Computed values

- LiBaAs [#187], +2.4% biaxial strain parallel to (0001): hybrid DFT (HSE06) computed minimum vertical band gap 1.205 eV